A substitutional fluorine impurity in carbon (space group Fd-3m) (charge -2, spin 1/2, about Cs symmetry, nucleus: F with 1 C at 1.31 Å, part of the defect, 1.97 Å from the atom with the most spin) was studied in r2SCAN on HSE06 geometries (remark: in a test radical the isotropic part was over 25% off the all-electron value), where its isotropic ¹⁹F hyperfine coupling a equals 195 MHz and its axial ¹⁹F hyperfine coupling b (A∥ = a + 2b) equals 104 MHz.

Within PBE0-D3(BJ)/SMD//B3LYP-D4 with no outer waters, the aqueous conversion of [Ru(NH2OH)3(H2O)3]³⁺ (octahedral, doublet, ligand bound by 2 O on N and 1 amine N, protonated at O on N and amine N ×2) to [Ru(NH2OH)3(H2O)3]³⁺ (octahedral, doublet, ligand bound by 1 O on N and 2 amine N, protonated at O on N ×2 and amine N) (ligand, in any protonation state: hydroxylamine) (remark: not checked against measurements) is found to have a standard Gibbs energy change at 25 °C of -10.1 kJ/mol.

the reaction CH2CCHCCH2* → CH2CCH* + CH2C* on Al/Sc-terminated Al3Sc(111) was studied in rev-vdW-DF2 (remark: this method missed its lab check), where its activation barrier from the adsorbed reactant equals 1.09 eV.

Within RPBE//rev-vdW-DF2, Ru(cyclo[CCHCHCHCH])(C2H5)(CO)2 on Ru(10-11) (remark: the same calculation in rev-vdW-DF2 missed its lab check; a ligand is bound by another atom than usual; a pose with a barely broken bond is lower; some starts fell apart, so it may be short-lived) is found to have a formation energy (against Ru(s), CH4(g), H2O(g) and H2(g)) of 10.85 eV.

Within ωB97M-V without VV10//ωB97X-D3(BJ), gaseous AlOBr (name: bromooxoaluminium) is found to have a dipole moment of 4.58 D.

Within HSE06-D3(BJ)//r2SCAN+rVV10 with a CCSD(T) cluster correction, the etch step (*Ge)2SiF2 + F(g) → (*Ge)SiF3 + *Ge• (F• breaking the Si-Ge back bond, from the Si side; once the site has reacted with 1 F2; Ge in place of two of the site's Si neighbours) on mono-F-terminated Si(100)-(2×1) (one F bonded to each dimer atom) (surface unit cell of 1.18 nm²) (remark: not checked against measurements; the path was followed in a higher electronic state) is found to have a reaction energy (from the separated reactants to the product) of -4.09 eV.

Within rev-vdW-DF2, solid Ga2(C6H9F3NO)2(Me)4 (C6H9F3NO has SMILES CC(C)(C)N=C([O-])C(F)(F)F) (hypothetical molecular crystal isostructural with the Al analogue, space group P21/c, 2 f.u. per primitive cell, ordered approximation to a disordered crystal) is found to have a shortest intermolecular Ga-F contact of 3.90 Å.

The reaction HfI4 → HfI3* + I* at a full inhibitor layer of butanethiol (bound by BuSH → C4H9* + S* + ½ H2; 2.7 per nm²), less one molecule per cell, on bare W(110) (1.48 nm² cell) was studied in rev-vdW-DF2//r2SCAN+rVV10 (remark: not checked against measurements; from a constrained structure, not a true saddle; the inhibitors move aside, over an unknown barrier), where its transition-state energy (relative to the separated reactants) equals -3.24 eV, its activation barrier (from the adsorbed state) equals 0.05 eV and its shift of the transition-state energy by the inhibitor (inhibited less uninhibited surface, each at its best site) equals 1.46 eV.

Within DFT-r2SCAN, an In atom (bonded to 6 O; 3.10 Å from the defect) at interstitial H (charge +1; as a hydroxyl; nearest metals Ga at 2.4 Å, Zn at 2.5 Å, In at 2.7 Å, Ga at 2.8 Å and In at 3.1 Å) in InGaZnO4 in the amorphous phase (remark: not checked against measurements; a learned potential made the glass; without the cell's charged background, about 0.2 eV higher per unit of positive charge; with the core hole its sign may differ) is found to have an initial-state In 1s binding-energy shift (relative to its element's mean in the defect-free film) of -0.37 eV and an initial-state In 1s binding-energy shift (relative to the same atom without the defect) of 0.13 eV.

Within PBEsol on HSE06 geometries, a vacancy–hydrogen defect pair (v_O–H_i) in ordered Hf0.5Zr0.5O2 (space group Pc) (polar orthorhombic phase, Hf and Zr in alternate (001) planes, charge -2, spin 1/2, on the O site with 1 Hf and 2 Zr at a mean 2.11 Å, about C1 symmetry, nucleus: Zr with 1 H at 1.99 Å and 6 O at 2.12 to 2.48 Å, with the most spin) is found to have a net spin on the atom (in its Voronoi cell) of 0.327 electrons.

An O atom (in O3; bonded to 2 O) of reacted O3 (turned into CH3O3 (with CH3 from the slab, on Si)) on CH3-functionalized α-cristobalite SiO2(101) with 4.9 Si–CH3 sites/nm² (adsorbed at an areal density of 0.61/nm²) was studied in PBEsol ΔSCF on r2SCAN+rVV10 geometries (remark: not checked against measurements; other products may be lower; less sure, as electrons probably drifted into a level that the hole pulls down), where its core-level O 1s binding-energy shift (relative to O bonded to 2 O in gaseous O3) equals -7.26 eV.

Within transition-state theory on optB88-vdW//r2SCAN+rVV10, HfCl4 adsorbed on a full inhibitor layer of ethanol (bound by EtOH → C2H5O* + ½ H2; 5.9 per nm²), less one molecule per cell, on bare Mo(110) surface (supercell area 1.54 nm², p_gas = 10 Pa) (remark: not checked against measurements; it binds more strongly between the inhibitors; its electronic state is in doubt; rates may be too high at low temperature; the reference layer relaxed to a lower form; with estimated vibrations) is found to have a log10 of the equilibrium fractional coverage by the intact molecule, ignoring reactions (250 °C) of -8.8.

Within DFT-r2SCAN, an O atom (neighbours Ga at 1.87 Å (which has 4 O), Ga at 1.87 Å (4 O), Ga at 1.91 Å (3 O); 3.04 Å from the defect) at an O vacancy holding one H (charge 0; as H on metal; the missing O was bonded to 1 Ga and 3 Zn; nearest metals Ga at 2.0 Å, Zn at 2.0 Å, Zn at 2.3 Å, Zn at 2.6 Å and Ga at 3.5 Å) in amorphous Ga-Zn-O with Ga:Zn = 1:2 (remark: not checked against measurements; a learned potential made the glass; this form is never the stable one in HSE06) is found to have an isotropic ¹⁷O hyperfine coupling of -90.0 MHz, a principal ¹⁷O hyperfine value (smallest in size) of -81.0 MHz, a principal ¹⁷O hyperfine value (middle in size) of -81.0 MHz and a principal ¹⁷O hyperfine value (largest in size) of -108 MHz.

Within DFT-PBEsol, Hf0.5Zr0.5O2:Si (6.25 cat%) in the monoclinic P21/c phase (coherent with the (001) plane of the polar phase at -3% biaxial strain, in its own most stable orientation, one SQS supercell (Hf15Zr15Si2O64)) (remark: not checked against measurements; the monoclinic phase is strongly distorted) is found to have an energy relative to the polar Pca21 film of -39.3 meV per formula unit.

C diffusion along the Σ9 (221)[1-10] symmetric tilt grain boundary in fcc Rh was studied in RPBE (remark: the same calculation in r2SCAN missed its lab check), where its energy of the substitutional C above the most stable state of C there equals 1.18 eV and its energy of the interstitial C above the most stable state of C there equals 0.00 eV.

Within ωB97M-V/SMD//B3LYP-D4 with no outer waters, Cl⁻ coordination to aqueous [CoCl4(H2O)2]⁻ that releases H2O and forms [CoCl5(H2O)]²⁻ (remark: this method missed its lab check; the method's mean absolute error on like measurements is 8.1 log units; a closed shell was kept, though an open one is lower; a structure keeps a stray imaginary mode; a species may have a lower form) is found to have a log10 of the binding constant at 25 °C of -1.3 and a standard Gibbs energy of reaction at 25 °C of 7.5 kJ/mol.

the Ge-Sn oxidation reaction of GeF3-SnH3 (a molecular model of GeSn) with aqueous peroxyacetic acid (3 additional explicit water molecules, 1 M etchant, stepwise oxidation) was studied in ωB97M-V/SMD//B3LYP-D4 (remark: this method missed its lab check), where its Gibbs energy of the fourth transition state relative to the separated reactants (Sn-O forms and Sn-O breaks, 25 °C) equals 18.2 kJ/mol, its Gibbs energy of the fourth intermediate relative to the separated reactants (with the bond broken and nothing in its place, 25 °C) equals 15.1 kJ/mol, its Gibbs energy of the fifth transition state relative to the separated reactants (Ge-O forms and O-O breaks, 25 °C) equals 79.8 kJ/mol and its Gibbs energy of the product complex relative to the separated reactants (25 °C) equals -371.1 kJ/mol.

Within PBE0-D3(BJ) on r2SCAN+rVV10 geometries, the reaction Zr-O + H2O → Zr-OH + H-O of one molecule with one Zr-O bond in ZrSiO4 glass (reaction at one typical 2.23 Å bond, where the attacked Zr has 7 O ligands and the departing O binds 4 Zr at 97°, 109° and 140° to that bond) (remark: a learned potential made the glass; the attacked bond doesn't fully break) is found to have a theoretical gap of the cell at Γ (at the transition state) of 6.29 eV and a theoretical gap of the cell at Γ (in the product) of 6.38 eV.

gaseous Sr(O2CH)2⁺ (doublet, rearranged, cation of: bis(formato)strontium) was studied in ωB97X-D3(BJ), where its zero-point energy equals 1.200 eV.

Within r2SCAN+rVV10//rev-vdW-DF2, cobaltic fluoride (space group R-3c) (remark: not checked against measurements; open d shells are described poorly without a U) is found to have a harmonic enthalpy of formation at 298 K (from solid Co and F2 gas at 1 bar) of -2.173 eV/atom.

An interstitial aluminum atom in zinc-blende cadmium monosulfide (space group F-43m) was studied in DFT-r2SCAN, where its Bader charge of the Al atom (defect charge +3) equals 2.37 e.

Within LAK on r2SCAN geometries, an O atom (neighbours Zn at 1.97 Å (which has 3 O), Zn at 1.97 Å (4 O), Zn at 2.11 Å (4 O), In at 2.15 Å (5 O); 3.37 Å from the defect) at an O vacancy (charge +1; the missing O was bonded to 1 In and 3 Zn; nearest metals Zn at 1.7 Å, Zn at 2.3 Å, Zn at 2.4 Å, In at 2.6 Å and Zn at 3.3 Å) in amorphous In-Zn oxide (In:Zn = 1:5) (remark: not checked against measurements; a learned potential made the glass; this form is never the stable one in HSE06) is found to have an isotropic ¹⁷O hyperfine coupling of -51.9 MHz, a principal ¹⁷O hyperfine value (smallest in size) of -39.0 MHz, a principal ¹⁷O hyperfine value (middle in size) of -39.4 MHz and a principal ¹⁷O hyperfine value (largest in size) of -77.1 MHz.

Within DFT-r2SCAN, interstitial N paired with Al substituting for Ir in iridium (space group Fm-3m) (108-atom host supercell) (remark: not checked against measurements; the interaction reaches far, so further shells and periodic images may matter) is found to have a binding energy (of the most stable configuration found, positive if they attract) of 0.527 eV.

the gas-phase reaction Ti(C5Me5)(OH)3 → Ti(C5Me5)(OH)2 + OH was studied in PBE0-D3(BJ), where its Ti-O distance to the leaving ligand in the reactant equals 1.854 Å, its total Wiberg-Mayer bond order to the leaving ligand equals 0.88, its relaxed force constant of the bond that breaks equals 303 N/m, its Bader charge on the leaving ligand in the reactant equals -0.62 e and its electronic dissociation energy to unrelaxed fragments equals 455 kJ/mol.

Within r2SCAN+rVV10, the etch step CH2F2(g) → CH2F (on 1 Mg and 1 O) + F (on 1 Mg) (CH2F2 breaking its C-F bond) on clean MgO(100) (1.41 nm² supercell) (remark: charges from the smooth valence density) is found to have a Bader charge of the reacting Mg atom at the transition state of 1.69 e, a Bader charge of the reacting O atom at the transition state of -1.43 e, a Bader charge of the reacting C atom at the transition state of 0.85 e and a Bader charge of the reacting F atom at the transition state of -0.71 e.

rutile TiO2 with 3 Hf for Ti in 8 formula units (one quasi-random cell, stress-free, space group Imm2, the ideal rutile cell's axes a ≤ b) was studied in r2SCAN+rVV10 (remark: not checked against measurements; undoped rutile TiO2 comes out much too soft; includes local shifts around the defects), where its mean polar displacement of Ti along a equals 0.087 Å, its mean polar displacement of Ti along b equals 0.087 Å and its mean polar displacement of Ti along c equals 0.000 Å.

Within transition-state theory on HSE06-D3(BJ)//r2SCAN+rVV10, HfCl4 adsorbed on a full inhibitor layer of ethanol (bound by EtOH + OH* → C2H5O* + H2O; 4.1 per nm²), less one molecule per cell, on amorphous TiO2 with 4.1 OH per nm² (1.46 nm² cell, gas at 10 Pa) (remark: not checked against measurements; one patch of a glass that a learned potential made; with estimated vibrations) is found to have a log10 of the equilibrium fractional coverage by the intact molecule, ignoring reactions (250 °C) of 0.0.

a shorted capacitor of polar (Pca21) HfO2 (001) between Rh(111) electrodes (8 cation planes thick, fcc Rh strained to fit the film, abrupt single-domain model, polarization counted from cubic fluorite) was studied in LDA on r2SCAN+rVV10 geometries (remark: the same calculation in r2SCAN+rVV10 missed its lab check; the electrode is strained by up to 5.8%; includes any change in the interface's bonding), where its change in the electron barrier on polarization switching (pointing away from the electrode minus toward it) equals -0.36 eV.

Within ωB97M-V//ωB97X-D3(BJ), the gas-phase dissociation GaMe2(O2CH)⁻ (rearranged) → GaMe2 + O2CH⁻ (remark: not checked against measurements) is found to have a dissociation energy at 0 K of 1.63 eV.

Within PBE0-D3(BJ)//ωB97X-D3(BJ), e + SnFI2 → I + SnFI+ + 2e (dissociative ionization, gas phase) (remark: not checked against measurements) is found to have a thermochemical threshold energy at 0 K of 10.15 eV.

the aqueous cleavage of the Ge-Si bond of GeH2(OH)-SiH3 (a cluster model of SiGe) by F⁻ (3 further explicit waters, etchant at 1 mol/L, associative path) was studied in r2SCAN-D4/SMD//B3LYP-D4 (remark: this method missed its lab check), where its Gibbs energy of the reactant complex relative to the separated reactants (25 °C) equals 22.1 kJ/mol, its Gibbs energy of the first intermediate relative to the separated reactants (adduct, 25 °C) equals 40.6 kJ/mol, its Gibbs energy of the second intermediate relative to the separated reactants (with the bond broken and a new group on the center, 25 °C) equals 124.3 kJ/mol, its Gibbs energy of the third intermediate relative to the separated reactants (with the bond broken and a new group on the center, 25 °C) equals 126.2 kJ/mol, its Gibbs energy of the fourth transition state relative to the separated reactants (H transfer, 25 °C) equals 122.8 kJ/mol and its Gibbs energy of the product complex relative to the separated reactants (25 °C) equals 18.8 kJ/mol.

The reaction [C5H7O2]* + Ru(tmm)(CO)3 → [C5H7O2]Ru(tmm)(CO)2* + CO (Ru(tmm)(CO)3 = tricarbonyl(trimethylenemethane)ruthenium) at a full inhibitor layer of acetylacetone (enol) (bound by Hacac + OH* → C5H7O2* + H2O; 2.8 per nm²), less one molecule per cell, on Cu2O(100) with 5.6×10¹⁴ cm⁻² bridging OH (copper native oxide model) (supercell area 1.43 nm², p_gas = 10 Pa) was studied in transition-state theory on r2SCAN+rVV10 (remark: not checked against measurements; an unconfirmed saddle; the separated products may be too high; with estimated vibrations), where its log10 of the net rate per site in s⁻¹, ignoring competing reactions (150 °C) equals -19.8, its log10 of the net rate per site in s⁻¹, ignoring competing reactions (250 °C) equals -16.3 and its log10 of the net rate per site in s⁻¹, ignoring competing reactions (350 °C) equals -13.9.